[rev-vdW-DF2] CHCCCHCHC on Rh(211): d(C_ads–Rh_surf), shortest = 1.92 Å, longest C-C bond length in the adsorbate = 1.44 Å, max. C-H bond length (adsorbate) = 1.10 Å